DFT results

fluorinated ($\bar{1}$11) facet of m-HfO$_{2}$ (θ_F = 18.3 nm⁻²), C atom (bonded to 2 H and C, and to Hf of the surface) of intact adsorbed AlEt3, θ = 0.76 nm⁻² | HSE06 ΔSCF on r2SCAN+rVV10 geometries (remark: not checked against measurements; the surface is metastable, as it has a lower form; partly dissociated, with a bond stretched by over 18%; a bond of the surface opens) | XPS chemical shift of C 1s with respect to C bound to 2 H, C and Al in gaseous triethylaluminium 0.98 eV
α-cristobalite SiO$_{2}$(101) with 4.9 Q³ silanols/nm², C atom (in C6H18ClGaSbSi2; bonded to 3 H and Si; one of 6 alike) of the adsorbed product of the step O-GaCl2* + Sb(SiMe3)3 → O-GaCl(Sb(SiMe3)2)* + SiMe3Cl (earlier: GaCl3 monomer binds at O-H and loses Cl as HCl), θ = 0.61 nm⁻² | r2SCAN ΔSCF on r2SCAN+rVV10 geometries (remark: not checked against measurements; the product may have lower forms; less sure, as electrons probably drifted into a level that the hole pulls down) | core-level C 1s binding-energy shift (relative to C bonded to 3 H and Si in gaseous Sb(SiMe3)3) 0.09 eV | final-state (screening) part of the C 1s shift (relative to C bonded to 3 H and Si in gaseous Sb(SiMe3)3) -0.41 eV